Calculated properties

Q: What does DFT-r2SCAN give for potassium sodium americium fluoride (KNaAmF6) in P-1, no. 2?
A: The avg. Bader charge (K) is 0.90 e, the avg. Bader charge (Na) is 0.91 e, the avg. Bader charge (Am) is 2.72 e and the avg. Bader charge (F) is -0.76 e.

Task: estimate the r2SCAN+rVV10 result for potassium lead bismuth selenide (KPbBiSe3) in P2_1/m, no. 11.
Answer: avg. Bader charge (K) 0.79 e, avg. Bader charge (Pb) 0.93 e, avg. Bader charge (Bi) 1.18 e and avg. Bader charge (Se) -0.97 e

Q: What does r2SCAN+rVV10 give for Am2AtBr3 in P6_3mc, no. 186?
A: The avg. Bader charge (Am) is 1.44 e, the avg. Bader charge (At) is -0.64 e and the avg. Bader charge (Br) is -0.75 e.

Q: What does DFT-r2SCAN give for the Ti-V-Cu-In compound TiVCu4In2 in P4/mmm, no. 123?
A: The avg. Bader charge (Ti) is 1.31 e, the avg. Bader charge (V) is 0.91 e, the avg. Bader charge (Cu) is -0.57 e and the avg. Bader charge (In) is 0.03 e.